compound & space group & system & method & vacuum work function [eV] \\
\hline
WSi12As6 & P-1 & (001) surface & r²SCAN & 5.2 \\